DFT results

When GeO2 (C2/m, no. 12) is calculated with DFT (r2SCAN), the shear modulus (Hill average) is 99.46 GPa, the Young's modulus (Hill average) is 255.2 GPa, the Poisson's ratio (Hill average) is 0.283, the longitudinal speed of sound in a polycrystal is 7.460 km/s, the transverse speed of sound in a polycrystal is 4.104 km/s and the elastic Debye temperature is 636.2 K. Experiment gives GeO2 (amorphous) a shear modulus of 18 GPa, a Poisson's ratio of 0.192 and a transverse speed of sound of 2.21 km/s (290 K). Experiment gives GeO2 (amorphous, glass) a Young's modulus of 43.3 GPa. Experiment gives GeO2 (rutile, P42/mnm) a longitudinal speed of sound of 8.56 km/s (298 K). Experiment gives GeO2 (tetragonal, P42/mnm) a Debye temperature of 870 K.

When Sn3Ge3Cl16 (P1) is calculated with r2SCAN+rVV10, the mean electron effective mass is 1.64 electron masses.

We ran r2SCAN+D3(BJ) on GaAlMg2S5 (C2/m, no. 12) and found that its density is 2.866 g/cm³, its mean distance to the nearest neighbour is 2.322 Å, its lattice constant a is 30.96 Å, its lattice constant b is 3.676 Å, its lattice constant c is 6.358 Å and its β of the conventional cell is 101.8 °.

We ran PET-OMat-S (machine-learned potential) on IrNi3Zr2 (R-3m, no. 166) and found that its bulk modulus is 186 GPa.

We ran r2SCAN+D3(BJ) on a neutral native scandium interstitial (Sc_i) in Sc2MgBr6 (C2/m, no. 12) (27-site supercell) and found that its largest shift of a host atom is 0.219 Å.

When YAlNb2O8 (C2) is calculated with SevenNet-0 (machine-learned potential), the shear modulus (Hill average) is 59.46 GPa, the Young's modulus (Hill average) is 159.7 GPa, the highest zone-centre vibration of the computed cell is 764.8 cm⁻¹, the Poisson's ratio (Hill average) is 0.343, the longitudinal speed of sound in a polycrystal is 6.859 km/s and the transverse speed of sound in a polycrystal is 3.355 km/s.

When the (0001) CmCl3 surface (P63/m, no. 176) (thickness t = 8.2 Å) is calculated with optPBE-vdW (remark: doubtful: it includes the strain energy of another functional's geometry), the surface energy is 0.42 J/m².

We ran r2SCAN+D3(BJ)+SOC on substitutional zirconium on the titanium site (ZrTi) (next to 1 Ru) in RuTaTi4 (C2/m, no. 12) (site fraction 1/24) (remark: doubtful: it includes the strain energy of another functional's geometry) and found that its substitution energy is 0.52 eV.

When ordered Mg0.25Cd0.75Se0.25Te0.75 (P3m1, no. 156) is calculated with SevenNet-0 (machine-learned potential), the lowest optical phonon at the zone centre (negative if imaginary) is 23.84 cm⁻¹.

When a neutral vacancy on the germanium sublattice (VGe) in Rh5Sr2Ge4 (Fmmm, no. 69) (33-site supercell) is calculated with DFT (r2SCAN), the mean outward shift of the defect site's first shell of neighbours is 0.001 Å and the largest shift of a host atom is 0.142 Å.

When Sc2Ge2Te5 (Cm, no. 8) is calculated with DFT (r2SCAN), the lattice constant a is 13.34 Å, the lattice constant b is 5.923 Å, the lattice constant c is 9.430 Å, the density is 5.486 g/cm³, the mean distance to the nearest neighbour is 2.816 Å and the β of the conventional cell is 134.8 °.

When substitutional gold on the palladium site (AuPd) (11-fold site) in Pd4BaB (Pnma, no. 62) (site fraction 1/16) is calculated with DFT (PBEsol), the density of states within about 0.4 eV of the Fermi level is 0.306 states/eV per atom.

When a neutral Y interstitial in YLuF6 (Fm-3m) (32-atom cell, from the pure elements) is calculated with SevenNet-0 (machine-learned potential), the formation energy is 3.33 eV.

When ZnK3H5 (I4/mcm, no. 140) is calculated with r2SCAN+D3(BJ), the formation energy is -0.34 eV per atom.

We ran r2SCAN+SOC on the (10-10) PdTiSi surface (P-62m, no. 189) (thickness t = 3.7 Å) and found that its density of states within about 0.2 eV of the Fermi level is 1.121 states/eV per atom.

When a neutral vacancy on the aluminum sublattice (VAl) (site 6 of 6) in Al3NP2 (P3m1, no. 156) (48-site supercell) is calculated with TM (remark: doubtful: the moment doesn't fit the electron count, so bands are partly filled on this k-mesh), the net spin moment of the cell is 2 μB and the largest spin moment on one atom is 0.407 μB.